{"compound": "Al2O3(0001) (α phase, hydroxylated, terminal OH: 5.1 nm⁻², bridging OH: 5.1 nm⁻²)", "system": "surface O atom (bonded to 2 H and Al; donating an H bond to O; 0.3 Å below the adsorbate-free surface's top heavy atom) beside intact adsorbed pyridine, coverage 0.73 per nm²", "method": "r2SCAN+rVV10", "remark": "a bond of the surface opens", "length of the shortest oxygen–hydrogen bond [angstrom]": 0.97, "O-H bond length (max) [angstrom]": 1.02, "oxygen–aluminum bond length [angstrom]": 1.96, "d(H···O) of the donated H-bond [angstrom]": 1.53}